DFT results

crystal, symmetry, method, remark, result, expt.
Sc4Zr2Ti3Al19, Pmmm, r2SCAN, -, computed band gap 0.00 eV, -
B2 HfCo, -, a learned potential, -, "cost of the cheapest exchange of two atoms by a learned potential, in cells that it relaxed and DFT didn't 3.17 eV; height of the lowest other order in the smallest cells, or in any if it lies clearly below the crystal, by a learned potential, in cells that it relaxed and DFT didn't 209 meV per atom", -
NiZrTe, P-3m1, r2SCAN, -, density 6.54 g/cm³; energy above competing phases 178 meV/atom; cohesive energy 4.82 eV/atom; states at Fermi level 0.67 per eV per atom, -
Gd₂Mo₃O₁₂, P4̄2₁m, r2SCAN, the magnetic order is undecided, magnetic moment 0.00 μB per atom, -
SnSe, Cmcm, HSE06, -, computed band gap 0.66 eV, SnSe (Pnma): band gap 0.9 eV (approximate)
Pt₃Pb₃Bi₄ (102) surface, P4/m, r2SCAN, perhaps lowered by a distortion, surface energy 0.45 J/m², -
Pt₄Si (0001) surface, R3̄m, r2SCAN, -, surface energy 0.96 J/m², -
Ag₃Al₂O₄, P3̄m1, r2SCAN, -, computed band gap 0.00 eV, -
ZnAu₂GeO₄, I4̄2d, HSE06, -, volume 15.2 Å³ per atom, -
CdZnSn₂O₆, Ibca, r2SCAN, -, bulk modulus 163 GPa, -
Cr₄Ge₂O₉Cl₂, P321, r2SCAN+U+rVV10, -, magnetic moment 0.00 μB per atom, -
InZr₆Sn₁₆RuO₄₈, P3̄1m, r2SCAN, -, volume 12.1 Å³ per atom, -
Ni₃Pt₁₃Cu₂, Cmmm, r2SCAN, the magnetic order is undecided, largest atomic moment 1.10 μB; magnetisation 0.25 T; size of the spin polarisation at Fermi level 13 %; lead of parallel spins over the best other order 2 meV per magnetic atom, -
Lu₆Zr₂₁C₂₆, Fm3̄m, r2SCAN, -, formation energy -0.88 eV per atom, -
GdY2Sc3O6(O2)3, Cm, r2SCAN, -, volume 12.5 Å³ per atom, -
Mg2Al6B2C5, R-3c, r2SCAN, -, shear modulus 115 GPa; Young's modulus 276 GPa, -